Computed values

ordered PtSe1.8Te0.2 in #156, V_{Se}^0 defect (site 6 of 9), 60-atom cell; rVV10; average DOS within approximately ±0.4 eV of the Fermi level: 0.323 states/eV per atom
TiW2 intermetallic in #227; mBEEF; average DOS within approximately ±0.4 eV of the Fermi level: 0.525 states/eV per atom
YPdSn intermetallic in #157, V_{Sn}^0 defect, 27-atom cell; HISS; average DOS within approximately ±0.4 eV of the Fermi level: 0.371 states/eV per atom
TaPd6Al intermetallic in #123, O_{i}^0 defect, 32-atom cell; LAK; average DOS within approximately ±0.4 eV of the Fermi level: 0.264 states/eV per atom
Hf4Ir3Zn intermetallic in #139, Hf_{Zn}^0 defect, 32-atom cell; DFT-PBEsol; average DOS within approximately ±0.4 eV of the Fermi level: 0.683 states/eV per atom
TaNb3W4 in Pmmm, Mo substituting for W (next to 8 Nb), 6.25% Mo; vdW-DF-cx; average DOS within approximately ±0.4 eV of the Fermi level: 0.746 states/eV per atom
Ir5In2Sn5 intermetallic in #107, Zn_{In} defect, 1 in 6; DFT-r2SCAN (remark: doubtful: the average over energy may be far from the value at the Fermi level itself, and can even change the other way); average DOS within approximately ±0.4 eV of the Fermi level: 0.379 states/eV per atom
TiAu2 intermetallic in #139; WC; average DOS within approximately ±0.4 eV of the Fermi level: 0.692 states/eV per atom; DOS spin polarization near EF: 24.81 %; maximum atom-resolved spin moment: 0.255 Bohr magnetons
9R-BaRuO3 in R-3m, Ag substituting for Ru (site 2 of 2), 1 in 6; DFT-HSE06; average DOS within approximately ±0.4 eV of the Fermi level: 0.394 states/eV per atom
zirconium vanadium molybdenum nitride ZrV3Mo2N6 in #156; vdW-DF-C09; average DOS within approximately ±0.4 eV of the Fermi level: 0.518 states/eV per atom
HfPt9Zn2 intermetallic in #123, B_{i}^0 defect, 24-atom cell; DFT-HSE06; average DOS within approximately ±0.4 eV of the Fermi level: 0.399 states/eV per atom
scandium manganese cobalt carbide ScMnCo2C in #10, V_{Sc}^0 defect, 30-atom cell; BEEF-vdW; average DOS within approximately ±0.4 eV of the Fermi level: 0.728 states/eV per atom; DOS spin polarization near EF: -42.11 %; net magnetic moment of the simulation cell (spin only): 15.08 Bohr magnetons; maximum atom-resolved spin moment: 1.948 Bohr magnetons
RuGa2Al6 intermetallic in #157, V_{Ga}^0 defect, 27-atom cell; TPSS; average DOS within approximately ±0.4 eV of the Fermi level: 0.354 states/eV per atom
yttrium scandium antimonide YScSb2 in #166; DFT-HSE06; average DOS within approximately ±0.4 eV of the Fermi level: 0.114 states/eV per atom
MgZrRh in P4/nmm, Pb substituting for Mg, 1 in 18; DFT (LDA); average DOS within approximately ±0.4 eV of the Fermi level: 0.613 states/eV per atom
Mg3Y3IrZn2 intermetallic in #157; r²SCAN-L; average DOS within approximately ±0.4 eV of the Fermi level: 0.944 states/eV per atom
titanium zinc oxide Ti3ZnO in #63, V_{Zn}^0 defect, 30-atom cell; DFT-r2SCAN; average DOS within approximately ±0.4 eV of the Fermi level: 0.717 states/eV per atom
nickel gallium selenide Ni5GaSe8 in #119; vdW-DF-cx; average DOS within approximately ±0.4 eV of the Fermi level: 0.635 states/eV per atom
CsCl-type CoSi in #221, Ti_{Co} defect, 6.25% Ti; DFT (LDA); average DOS within approximately ±0.4 eV of the Fermi level: 0.658 states/eV per atom; DOS spin polarization near EF: -25.24 %; net magnetic moment of the simulation cell (spin only): 7.068 Bohr magnetons; maximum atom-resolved spin moment: 0.690 Bohr magnetons
Mo3VS5Se3 in #6, v_{Mo}^0 defect (site 1 of 3), 24-atom cell; DFT (LDA); average DOS within approximately ±0.4 eV of the Fermi level: 0.462 states/eV per atom
CoNi2Cu3Al6 in Cmmm, Fe substituting for Ni, 1 in 4; DFT-r2SCAN; average DOS within approximately ±0.4 eV of the Fermi level: 0.288 states/eV per atom; DOS spin polarization near EF: -9.29 %
Au5Ag3In6Sn2 intermetallic in #25, V_{In}^0 defect (site 2 of 4), 32-atom cell; DFT-PBEsol; average DOS within approximately ±0.4 eV of the Fermi level: 0.334 states/eV per atom
Ta2Mo3C2N3 in #156, Nb_{Mo} defect (site 1 of 3), 1 in 12; DFT-HSE06; average DOS within approximately ±0.4 eV of the Fermi level: 0.126 states/eV per atom
L10 VIr in P4/mmm, As substituting for V, 1 in 16; DFT-HSE06; average DOS within approximately ±0.4 eV of the Fermi level: 0.576 states/eV per atom